First-principles data

formula & case & functional & remark & log10(r/s⁻¹) per free site from the gas at 1 Torr and 100 °C & log10(r/s⁻¹) per free site from the gas at 1 Torr and 200 °C & log10(r/s⁻¹) per free site from the gas at 1 Torr and 300 °C & log10(r/s⁻¹) per free site from the gas at 1 Torr and 400 °C & decadic logarithm of the unimolecular rate constant (s⁻¹) for reaction of the adsorbed complex at 100 °C & decadic logarithm of the unimolecular rate constant (s⁻¹) for reaction of the adsorbed complex at 200 °C \\
\hline
hydroxylated α-cristobalite SiO2(101) (single silanols, 4.9 OH/nm²) & reaction O-Ta(NtBu)(NMe2)2* + NH3 → O-Ta(NtBu)(NH2)(NMe2)* + HNMe2 (co-reactant's ligand exchange; following O-H* + Ta(NtBu)(NMe2)3 → O-Ta(NtBu)(NMe2)2* + HNMe2; the grafted Ta is bonded to one O of the surface), lateral cell size 1.63 nm² & transition-state theory on r²SCAN+rVV10 & this method missed its lab check on barriers; a lower path may exist & -0.1 & 0.3 & 0.6 & 0.8 & 2.5 & 4.7 \\